Y6Zn3HgIn2 (space group I4mm)
functional: LDA
remark: doubtful: it includes the strain energy of another functional's geometry
E_mix (ref. Y3Zn2In and Y3Hg2In, both P4/mmm): 3.423 meV per atom